Calculated properties

[DD-PBE0 on HSE06 geometries] beta-Ga2O3 (C2/m), fluorine replacing oxygen next to iron replacing gallium, charge +1, spin 5/2, on the O site with 3 Ga at a mean 1.91 Å and the Ga site with 6 O at a mean 2.00 Å, about C1 symmetry, nucleus: Fe with 5 O at 1.93 to 2.10 Å and 1 F at 2.19 Å, part of the defect and with the most spin (remark: transition-metal guests' couplings missed their lab check; the orbital term is left out, and may be large): A_iso(⁵⁷Fe) = -20.2 MHz, ⁵⁷Fe dipolar hyperfine parameter A_dip (A∥ = A_iso + 2A_dip) = 0.14 MHz